Simulation summary

HSE06//r2SCAN+rVV10 predicts that amorphous Si₃N₄ with NH₂ and NH (rearranged, 1.7 HCl adsorbed per nm²) (1.16 nm² cell) (remark: a rebuilt layer, which a real surface needn't reach; one patch of a glass that a learned potential made; the starting surface has a lower form) has a lowest unoccupied state in the upper half of the slab, referenced to the vacuum level of -0.76 eV.